Computed values

When rock-salt ZrC [Fm-3m] (+3% biaxial strain in the (110) plane, other dimensions held) is calculated with HSE06, the calculated band gap is 0.00 eV.

When Ta4ON [No. 119] is calculated with SevenNet-l3i5 (machine-learned potential) (remark: without LO-TO splitting), the ω_max(Γ) is 591 1/cm.